Calculations on Al(CH3CH(CH2)CH3)2(Me-amd) on Al/Ni-terminated NiAl(110) (Me-amd: N,N'-dimethylacetamidinate) with rev-vdW-DF2 yield a nearest-neighbour Al_ads–Ni_surf distance of 2.73 Å, a shortest bond from adsorbate Al to surface Al of 2.91 Å, a nearest-neighbour N_ads–Al_surf distance of 2.01 Å, a largest Al-C bond length inside the adsorbate of 2.03 Å, a longest carbon-carbon bond length in the adsorbate of 1.54 Å and a largest C-N bond length inside the adsorbate of 1.48 Å.